Calculated properties

Q: What does DFT-r2SCAN give for K2Ru(SO4)2·6H2O in P21/c?
A: The elastic stiffness constant C11 is 41.4 GPa, the elastic stiffness constant C12 is 22.7 GPa, the elastic stiffness constant C13 is 22.2 GPa, the elastic stiffness constant C22 is 46.1 GPa, the elastic stiffness constant C23 is 19.4 GPa and the elastic stiffness constant C33 is 48.8 GPa.

Task: estimate the DFT-r2SCAN result for SrMgSi2 in Pnma.
Answer: V_zz(Sr) -2.96 ×10²¹ V/m², asymmetry parameter of the electric field gradient at Sr 0.77, size of the Sr NMR quadrupolar coupling C_Q 21.8 MHz, highest NQR transition frequency for Sr 3.45 MHz, V_zz(Mg) 0.61 ×10²¹ V/m² and asymmetry parameter of the electric field gradient at Mg 0.94

Q: What does DFT-r2SCAN give for K10Be4O9 in P-1?
A: The energy above hull (E_hull) is 6 meV/atom, the E_coh is 4.04 eV atom⁻¹ and the volumetric mass density is 2.55 g/cm3.

Q: What does DFT-r2SCAN give for VNi2B4 in Immm?
A: The ε_2 at 0.5 eV excluding the intraband (Drude) term is 38, the ε_2 at 0.75 eV excluding the intraband (Drude) term is 33, the ε_2 at 1 eV excluding the intraband (Drude) term is 32, the ε_2 at 1.25 eV excluding the intraband (Drude) term is 29, the ε_2 at 1.5 eV excluding the intraband (Drude) term is 21 and the ε_2 at 2 eV excluding the intraband (Drude) term is 22.

Task: estimate the DFT-r2SCAN result for Y5Ag4Al in P4/mmm.
Answer: average Bader volume of Y 17.3 Å3, average Bader volume of Ag 30.2 Å3 and average Bader volume of Al 30.2 Å3

Task: estimate the r2SCAN+U result for MnCrO3 in P-1.
Answer: 3d-projected electron count per Mn site in the occupied bands 4.9, occupied Mn 3d band center relative to the valence band maximum -3.93 eV, 3d-projected electron count per Cr site in the occupied bands 4.1, occupied Cr 3d band center relative to the valence band maximum -2.55 eV, 2p-projected electron count per O site in the occupied bands 5.0 and occupied O 2p band center relative to the valence band maximum -3.95 eV

Task: estimate the DFT-r2SCAN result for ZrRhCu in Imm2.
Answer: 4d-projected electron count per Zr site in the occupied bands 3.1, centroid of the occupied Zr 4d PDOS (E_F = 0) -2.59 eV, 4d-projected electron count per Rh site in the occupied bands 8.4, centroid of the occupied Rh 4d PDOS (E_F = 0) -2.63 eV, 3d-projected electron count per Cu site in the occupied bands 9.7 and centroid of the occupied Cu 3d PDOS (E_F = 0) -3.07 eV

Q: What does DFT-r2SCAN give for La3RhIn3Pb2 in P-62m?
A: The bandgap calculated with spin–orbit coupling (SOC) is 0.00 eV.

Task: estimate the r2SCAN+rVV10 result for BaHgSbH in P3m1.
Answer: electron DOS mass m_de 0.059 m_0, CB effective density of states at 300 K 3.6e+17 per cm³, splitting between the lowest and second-lowest conduction bands 1.79 eV, effective mass of holes 0.22 m_0, hole density-of-states effective mass 0.46 m_0 and 300 K effective density of valence-band states N_V 7.8e+18 per cm³

Q: What does r2SCAN+rVV10 give for RbC4O3SF9 in P21/c?
A: The in-plane m_e* is 3.8 m_0, the electron DOS mass m_de is 5.7 m_0, the CB effective density of states at 300 K is 3.4e+20 per cm³, the splitting between the lowest and second-lowest conduction bands is 0.00 eV, the effective mass of holes is 4.6 m_0 and the effective mass of holes within the layers is 3.1 m_0.

Task: estimate the DFT-r2SCAN result for NdZn11 in I41/amd.
Answer: average Bader volume of Nd 20.7 Å3 and average Bader volume of Zn 15.0 Å3

Task: estimate the r2SCAN+rVV10 result for Ba2SrAl2As4 in C2/m.
Answer: formation energy from the elements -1.2 eV atom⁻¹

Task: estimate the r2SCAN+rVV10 result for RbGdTe2 in R-3m.
Answer: formation energy from the elements -1.6 eV atom⁻¹

Task: estimate the r2SCAN+rVV10 result for Cs2CuBr5 in I4mm.
Answer: V_zz(Cs) 5.36 ×10²¹ V/m², asymmetry parameter of the electric field gradient at Cs 0.01, size of the Cs NMR quadrupolar coupling C_Q 0.445 MHz, highest NQR transition frequency for Cs 0.095 MHz, V_zz(Cu) -13.6 ×10²¹ V/m² and asymmetry parameter of the electric field gradient at Cu 0.00

Task: estimate the DFT-r2SCAN result for Hf4CuZn in P4/mmm.
Answer: shortest Hf–Cu bond length 2.84 angstrom and shortest Hf–Zn bond length 2.89 angstrom

Task: estimate the DFT-r2SCAN result for LuB2C in Pbam.
Answer: product of resistivity and electron mean free path along the least favourable axis 28.9 ×10⁻¹⁶ Ω m²